Q: What does HSE06 hybrid DFT give for HfO<sub>4</sub>Rb<sub>4</sub> in No. 121?
A: The calculated lowest direct band-gap energy E<sub>dir</sub> is 3.520 eV.

Task: estimate the r2SCAN+D4 result for C<sub>6</sub>H<sub>16</sub>ClIN<sub>2</sub>Zn in No. 15 (pressure: 3 GPa).
Answer: calculated lowest direct band-gap energy E<sub>dir</sub> 5.251 eV

Q: What does DD-RSH-CAM give for PF3 in Ama2?
A: The calculated lowest direct band-gap energy E<sub>dir</sub> is 11.21 eV and the median photon energy of the optical transitions is 18.13 eV.

Q: What does HSE06 hybrid DFT give for K6Na6BiP3 in Cm?
A: The calculated lowest direct band-gap energy E<sub>dir</sub> is 0.612 eV.

Q: What does HSE06 hybrid DFT give for Ba<sub>2</sub>HfSSeTe<sub>2</sub> in No. 71?
A: The calculated lowest direct band-gap energy E<sub>dir</sub> is 0.870 eV.

Task: estimate the evGW0@r2SCAN result for Cd<sub>4</sub>PbS<sub>5</sub> in No. 160.
Answer: calculated lowest direct band-gap energy E<sub>dir</sub> 2.321 eV

Q: What does N12-SX give for MgPb<sub>2</sub>S<sub>2</sub>Se<sub>2</sub>Sn in No. 6 (using the Pb<sub>2</sub>CdSnSe<sub>2</sub>S<sub>2</sub> cell parameters)?
A: The calculated lowest direct band-gap energy E<sub>dir</sub> is 0.213 eV.

Task: estimate the DD-PBE0 result for Cl<sub>6</sub>InSb in No. 12.
Answer: calculated lowest direct band-gap energy E<sub>dir</sub> 3.278 eV

Q: What does HSE06+D3(BJ) give for C<sub>6</sub>H<sub>12</sub>N<sub>2</sub>S<sub>4</sub> in No. 2 (pressure: 2 GPa)?
A: The calculated lowest direct band-gap energy E<sub>dir</sub> is 1.206 eV and the hole effective mass (harmonic mean over directions) is 1.659 mₑ.

Q: What does GW (G₀W₀@PBE) give for CO2 in P42/mnm (at 6 GPa) (remark: doubtful: the step to a band edge, which was taken from another method's bands, may not hold here)?
A: The calculated lowest direct band-gap energy E<sub>dir</sub> is 11.07 eV.

Task: estimate the PBE0 result for CuGaMg<sub>2</sub>Se<sub>4</sub> in No. 82 (pressure: 6 GPa).
Answer: calculated lowest direct band-gap energy E<sub>dir</sub> 3.251 eV

Task: estimate the HSE06 hybrid DFT result for PbZn7S7Se in P3m1.
Answer: calculated lowest direct band-gap energy E<sub>dir</sub> 1.760 eV and median photon energy of the optical transitions 6.651 eV